Simulation summary

1. Mn4FeNi5 (C2/m), (100) surface, 11.5 Å film: PBEsol work function 4.14 eV